First-principles data

When Li₃Cu₂Zn₄ in P3̄m1 is calculated with r2SCAN+rVV10, the average volume per atom is 12.8 A^3/atom.
When Cu₁₂VAs₃S₁₆ in R3c is calculated with r²SCAN, the average volume per atom is 18.1 A^3/atom.
We ran HSE on Cs2SCl6 in Fm-3m and found that its computed Eg is 2.93 eV.
When the (001) surface of Hf3ZrN in Cm is calculated with r2SCAN+rVV10, the surface energy γ is 2.16 J/m².
We ran r²SCAN on the cubic antiperovskite manganese copper nitride (111) surface and found that its surface energy γ is 1.93 J/m².
When sodium indium tungstate in P2/c is calculated with HSE, the computed direct band gap is 4.84 eV.
When orthorhombic sodium tantalate in Pnma is calculated with r²SCAN, the K0 is 134 GPa.
We ran r²SCAN on ScTi₃N₄ in Cmmm and found that its average volume per atom is 9.9 A^3/atom.
When LiYGa₄ in P6̄m2 is calculated with r²SCAN, the total magnetic moment per atom is 0.00 μ_B/atom.
We ran r²SCAN on the La₂Ru₃Ga₉ (100) surface in Cmcm and found that its surface energy γ is 1.38 J/m².
When SrNiTeO₆ in P312 is calculated with r2SCAN+U+rVV10, the formation energy from the elements is -1.65 eV atom⁻¹.
When Ta₆W in R3̄ is calculated with r2SCAN+rVV10, the modulus of elasticity in shear is 77 GPa and the E is 208 GPa.
We ran r²SCAN on the Sc₃GaN (310) surface in Pm3̄m and found that its surface energy γ is 1.80 J/m².
We ran r²SCAN on NbMnB₃ in Cmcm (NSP calculation) and found that its mass density is 6.83 g cm⁻³, its crystal binding energy relative to isolated atoms is 6.18 eV atom⁻¹ and its density of states at the Fermi level is 0.378 per eV per atom.
We ran r2SCAN (on a learned potential's structures, which DFT didn't relax again where its forces were small, with any size correction from that potential's own relaxations) on Sr₃In₂O₆ in Pmc2₁ and found that its interstitial Cu migration barrier along the lowest-energy path is 1.30 eV.
When a neutral Ag vacancy in Y2AgSe in Cmcm is calculated with r2SCAN+rVV10, the vacancy-induced change in total magnetic moment is 0.00 Bohr magnetons.
When the Zr₄N₅ (001) surface in C2/m is calculated with r²SCAN, the surface energy γ is 1.42 J/m².
When the Zr₂NiP (101̄) surface in P2₁/m is calculated with RPBE, the E_ads(O) from RPBE is -1.57 eV, the E_ads(N) from RPBE is -1.26 eV and the nitrogen adsorption energy minus oxygen adsorption energy calculated with the RPBE functional is 0.312 eV.
When Bi₅Nb₃O₁₅ in Pnc2 is calculated with r2SCAN+rVV10, the mass density is 8.03 g cm⁻³, the signed distance to the hull of all other phases (positive above) is 14 meV/atom and the crystal binding energy relative to isolated atoms is 5.42 eV atom⁻¹.
When GaNb3O9 in C2/c is calculated with r²SCAN, the modulus of elasticity in shear is 17 GPa and the E is 40 GPa.
We ran r²SCAN on MgAl₅O₇N in R3m and found that its mass density is 3.65 g cm⁻³, its signed distance to the hull of all other phases (positive above) is 31 meV/atom and its crystal binding energy relative to isolated atoms is 6.18 eV atom⁻¹.
We ran r²SCAN on YZr5 in P-62m and found that its mass density is 6.11 g cm⁻³, its signed distance to the hull of all other phases (positive above) is 48 meV/atom, its crystal binding energy relative to isolated atoms is 5.38 eV atom⁻¹ and its density of states at the Fermi level is 0.69 per eV per atom.
We ran r²SCAN on K₃IrO₄ in P2/c and found that its total magnetic moment per atom is 0.00 μ_B/atom.
When the CuNbO₃ (110) surface in C2/m is calculated with r2SCAN+rVV10, the semilocal EA is 5.09 eV and the semilocal ionisation potential IP = E_vac − EV is 6.36 eV.